{"compound": "Al7GaP4As4", "space_group": "P1", "system": "neutral V_Al (site 6 of 7), calculated in a cell of 32 atoms", "method": "r2SCAN meta-GGA", "avg. 1NN radial relaxation around the defect (+ outward, − inward) [angstrom]": -0.031, "maximum host-atom displacement [angstrom]": 0.124}
{"compound": "ordered NbW0.5Mo0.5", "space_group": "P4/mmm", "system": "neutral W_Mo, calculated in a cell of 32 atoms", "method": "r2SCAN meta-GGA", "avg. 1NN radial relaxation around the defect (+ outward, − inward) [angstrom]": 0.005, "maximum host-atom displacement [angstrom]": 0.008}
{"compound": "MgTi4InC2", "space_group": "P-6m2", "system": "neutral Ti-on-In antisite, 32-atom cell", "method": "r2SCAN meta-GGA", "avg. 1NN radial relaxation around the defect (+ outward, − inward) [angstrom]": -0.008, "maximum host-atom displacement [angstrom]": 0.025}
{"compound": "Ca6InO8", "space_group": "Fm-3m", "system": "neutral In-on-Ca antisite, 30-atom cell", "method": "r2SCAN meta-GGA", "avg. 1NN radial relaxation around the defect (+ outward, − inward) [angstrom]": -0.115, "maximum host-atom displacement [angstrom]": 0.166}
{"compound": "ordered Mg0.5Zn0.5Se", "space_group": "Cm", "system": "neutral V_Se (next to 4 Zn), biaxially strained by +0.8% in the (10-10) plane ({211} in cubic notation), cell of 32 atoms", "method": "DFT (PBEsol)", "avg. 1NN radial relaxation around the defect (+ outward, − inward) [angstrom]": -0.059, "maximum host-atom displacement [angstrom]": 0.785}
{"compound": "cadmium zinc selenide (CdZn2Se3)", "space_group": "I-4m2", "system": "neutral V_Zn, calculated in a cell of 30 atoms", "method": "r2SCAN meta-GGA", "avg. 1NN radial relaxation around the defect (+ outward, − inward) [angstrom]": -0.085, "maximum host-atom displacement [angstrom]": 0.127}
{"compound": "Ca-Y-Rh compound CaYRh2", "space_group": "P4/mmm", "system": "neutral V_Ca, calculated in a cell of 32 atoms", "method": "r2SCAN meta-GGA", "avg. 1NN radial relaxation around the defect (+ outward, − inward) [angstrom]": -0.045, "maximum host-atom displacement [angstrom]": 0.171}
{"compound": "calcium palladium copper germanide (Ca2PdCu4Ge3)", "space_group": "P-4m2", "system": "neutral V_Ca, calculated in a cell of 30 atoms", "method": "r2SCAN meta-GGA", "avg. 1NN radial relaxation around the defect (+ outward, − inward) [angstrom]": -0.016, "maximum host-atom displacement [angstrom]": 0.073}
{"compound": "lanthanum scandium zirconium arsenide (La2ScZrAs4)", "space_group": "P2/m", "system": "neutral V_Zr, calculated in a cell of 32 atoms", "method": "r2SCAN meta-GGA", "avg. 1NN radial relaxation around the defect (+ outward, − inward) [angstrom]": 0.088, "maximum host-atom displacement [angstrom]": 0.102}
{"compound": "Ti7As2S2", "space_group": "Imm2", "system": "neutral S vacancy, 33-atom cell", "method": "r2SCAN meta-GGA", "avg. 1NN radial relaxation around the defect (+ outward, − inward) [angstrom]": -0.040, "maximum host-atom displacement [angstrom]": 0.232}
{"compound": "AlInNi2Pd2Ti2", "space_group": "P-4m2", "system": "neutral Ni_In, calculated in a cell of 32 atoms", "method": "r2SCAN meta-GGA", "avg. 1NN radial relaxation around the defect (+ outward, − inward) [angstrom]": -0.085, "maximum host-atom displacement [angstrom]": 0.201}
{"compound": "tungsten titanium oxide (WTiO4)", "space_group": "P2_1", "system": "neutral V_O (site 4 of 4), calculated in a cell of 24 atoms", "method": "r2SCAN meta-GGA", "avg. 1NN radial relaxation around the defect (+ outward, − inward) [angstrom]": -0.005, "maximum host-atom displacement [angstrom]": 0.122}
{"compound": "titanium ruthenium boride (Ti2RuB2)", "space_group": "P4/mbm", "system": "neutral Ru_Ti, calculated in a cell of 30 atoms", "method": "r2SCAN meta-GGA", "avg. 1NN radial relaxation around the defect (+ outward, − inward) [angstrom]": -0.019, "maximum host-atom displacement [angstrom]": 0.034}
{"compound": "zinc gallium oxide (Zn3GaO4)", "space_group": "I-42m", "system": "neutral V_Ga, calculated in a cell of 32 atoms", "method": "r2SCAN meta-GGA", "avg. 1NN radial relaxation around the defect (+ outward, − inward) [angstrom]": 0.248, "maximum host-atom displacement [angstrom]": 0.249}
{"compound": "RhLi2O2F", "space_group": "P-3m1", "system": "neutral V_F, calculated in a cell of 54 atoms", "method": "r2SCAN meta-GGA", "avg. 1NN radial relaxation around the defect (+ outward, − inward) [angstrom]": 0.232, "maximum host-atom displacement [angstrom]": 0.234}
{"compound": "Zr2Ti2GeSi", "space_group": "P4mm", "system": "neutral Ti-on-Zr antisite (next to 1 Ge and 4 Si), 24-atom cell", "method": "r2SCAN meta-GGA", "avg. 1NN radial relaxation around the defect (+ outward, − inward) [angstrom]": -0.042, "maximum host-atom displacement [angstrom]": 0.045}
{"compound": "Ge3Si8C", "space_group": "Cm", "system": "neutral Ge vacancy (next to 2 Ge and 2 Si), 36-atom cell", "method": "r2SCAN meta-GGA", "avg. 1NN radial relaxation around the defect (+ outward, − inward) [angstrom]": -0.245, "maximum host-atom displacement [angstrom]": 0.372}
{"compound": "LaPd8Ni4", "space_group": "I4/mmm", "system": "neutral Ni vacancy, 26-atom cell", "method": "r2SCAN meta-GGA", "avg. 1NN radial relaxation around the defect (+ outward, − inward) [angstrom]": -0.012, "maximum host-atom displacement [angstrom]": 0.115}
{"compound": "AuSr4N2I", "space_group": "R-3m", "system": "neutral V_Au, calculated in a cell of 32 atoms", "method": "r2SCAN meta-GGA", "avg. 1NN radial relaxation around the defect (+ outward, − inward) [angstrom]": 0.002, "maximum host-atom displacement [angstrom]": 0.029}
{"compound": "Ti3RhZn2", "space_group": "P4mm", "system": "neutral Ti vacancy (next to 9 Ti and 5 Zn), 24-atom cell", "method": "r2SCAN meta-GGA", "avg. 1NN radial relaxation around the defect (+ outward, − inward) [angstrom]": -0.102, "maximum host-atom displacement [angstrom]": 0.284}
{"compound": "Ba-Pt-Ga compound Ba2Pt3Ga", "space_group": "Pmm2", "system": "neutral V_Ba (next to 4 Ga and 8 Pt), calculated in a cell of 24 atoms", "method": "r2SCAN meta-GGA", "avg. 1NN radial relaxation around the defect (+ outward, − inward) [angstrom]": -0.011, "maximum host-atom displacement [angstrom]": 0.146}
{"compound": "Sr2GaAl7", "space_group": "P-4m2", "system": "neutral Al-on-Ga antisite, 40-atom cell", "method": "r2SCAN meta-GGA", "avg. 1NN radial relaxation around the defect (+ outward, − inward) [angstrom]": 0.022, "maximum host-atom displacement [angstrom]": 0.037}
{"compound": "TaNbMoP3", "space_group": "Cm", "system": "neutral Mo-on-Ta antisite, 36-atom cell", "method": "r2SCAN meta-GGA", "avg. 1NN radial relaxation around the defect (+ outward, − inward) [angstrom]": -0.024, "maximum host-atom displacement [angstrom]": 0.035}
{"compound": "ZnAgAu2Sc2Mg2", "space_group": "P-4m2", "system": "neutral Zn_Ag, calculated in a cell of 32 atoms", "method": "r2SCAN meta-GGA", "avg. 1NN radial relaxation around the defect (+ outward, − inward) [angstrom]": -0.019, "maximum host-atom displacement [angstrom]": 0.028}
{"compound": "vanadium tungsten molybdenum sulfide (V2WMoS8)", "space_group": "P3m1", "system": "neutral Va_S (site 6 of 8), calculated in a cell of 36 atoms", "method": "r2SCAN+D3(BJ)", "avg. 1NN radial relaxation around the defect (+ outward, − inward) [angstrom]": -0.036, "maximum host-atom displacement [angstrom]": 0.036}
{"compound": "CdPb5Se3Te3", "space_group": "P1", "system": "neutral Se_Te (next to 1 Cd and 5 Pb), calculated in a cell of 24 atoms", "method": "DFT (PBEsol)", "avg. 1NN radial relaxation around the defect (+ outward, − inward) [angstrom]": -0.102, "maximum host-atom displacement [angstrom]": 0.163}
{"compound": "scandium titanium bismuth antimonide (Sc2Ti2BiSb)", "space_group": "I4mm", "system": "neutral V_Sb, calculated in a cell of 30 atoms", "method": "r2SCAN meta-GGA", "avg. 1NN radial relaxation around the defect (+ outward, − inward) [angstrom]": -0.037, "maximum host-atom displacement [angstrom]": 0.141}
{"compound": "InGa4AsSb4", "space_group": "Cm", "system": "neutral As-on-Sb antisite (site 3 of 4), 30-atom cell", "method": "r2SCAN meta-GGA", "avg. 1NN radial relaxation around the defect (+ outward, − inward) [angstrom]": -0.138, "maximum host-atom displacement [angstrom]": 0.145}
{"compound": "sodium lanthanum titanium oxide (NaLaTi2O6)", "space_group": "R3", "system": "neutral V_Ti (site 1 of 2), calculated in a cell of 40 atoms", "method": "r2SCAN meta-GGA", "avg. 1NN radial relaxation around the defect (+ outward, − inward) [angstrom]": 0.036, "maximum host-atom displacement [angstrom]": 0.401}
{"compound": "La-Zn-Ga compound La3Zn2Ga", "space_group": "Cmmm", "system": "neutral V_Ga, calculated in a cell of 24 atoms", "method": "r2SCAN meta-GGA", "avg. 1NN radial relaxation around the defect (+ outward, − inward) [angstrom]": -0.002, "maximum host-atom displacement [angstrom]": 0.032}
{"compound": "Y-Pt-Zn compound Y3Pt2Zn9", "space_group": "C2/m", "system": "neutral V_Y (next to 2 Pt and 14 Zn), calculated in a cell of 28 atoms", "method": "r2SCAN meta-GGA", "avg. 1NN radial relaxation around the defect (+ outward, − inward) [angstrom]": -0.034, "maximum host-atom displacement [angstrom]": 0.203}
{"compound": "Pt-Au-Al compound PtAuAl4", "space_group": "P4/mmm", "system": "neutral V_Au, calculated in a cell of 24 atoms", "method": "r2SCAN meta-GGA", "avg. 1NN radial relaxation around the defect (+ outward, − inward) [angstrom]": -0.048, "maximum host-atom displacement [angstrom]": 0.048}